Calculated properties

* (100)-oriented orthorhombic RuP surface (#62), 5.5 Å slab: GGA-PBEsol near-Fermi-level density of states (DOS, window half-width ≈ 0.2 eV) 1.091 states/eV per atom